First-principles data

free-standing ZrO2 slab (parent phase: polar orthorhombic Pca21, orientation: (001), cation layers: 6), polar axis c, 1×2 cell, with 2 × (OH⁻ added on the positive face and H⁺ added on the negative face), doped with 1 Al for Zr and 1 interstitial H per 53 Å² cell, dopants in the outermost cation layer at the polarization's positive face; LDA on r²SCAN+rVV10 geometries (remark: the same calculation in r2SCAN+rVV10 missed its lab check); segregation energy from the film's middle (negative if favorable) -1.302 eV per Al
m-HfO2 (-111) slab in vacuum (P21/c, 6 cation layers), 2×1 cell, bare, doped with 2 Al for Hf and 1 O vacancy per 87 Å² cell, dopants in the second cation layer; r²SCAN+rVV10 (remark: this method missed its lab check); segregation energy from the film's middle (negative if favorable) -0.211 eV per Al